DFT results

We ran PET-OMAD-S (machine-learned potential) on the (010) surface of orthorhombic WLa2O6 [Pmn21] (8.8 Å thick layer) and found that its surface energy σ is 0.36 J/m^2. When the (101) surface of HfSb2 [I4/mcm] (4.5 Å film) is calculated with DFT (r2SCAN), the surface energy σ is 0.92 J/m^2. We ran DFT (r2SCAN) on the (11-20) surface of trigonal Cu2CaBaSi2 [P-3m1] (6.1 Å thick layer) and found that its surface energy σ is 0.98 J/m^2. We ran DFT (r2SCAN) on the (11-20) surface of CaMg5As4 [P-3m1] (8.6 Å film) and found that its surface energy σ is 0.87 J/m^2. We ran optB88-vdW on the (100) surface of orthorhombic Zn2Cd3Se2Te3 [Imm2] (6.5 Å thick layer) (remark: doubtful: it includes the strain energy of another functional's geometry) and found that its surface energy σ is 0.38 J/m^2. When the (001) surface of tetragonal Ni4YbAs2 [P42/mnm] (3.7 Å thick layer) is calculated with DFT (r2SCAN), the surface energy σ is 1.53 J/m^2. We ran DFT (r2SCAN) on the (10-10) surface of trigonal ZrY2N3 [P-3m1] (11.6 Å thick layer) and found that its surface energy σ is 2.34 J/m^2. We ran MACE-MPA-0 (machine-learned potential) on the (10-11) surface of rhombohedral Cr6Ta7 [R-3m] (8.4 Å thick layer) and found that its surface energy σ is 2.60 J/m^2.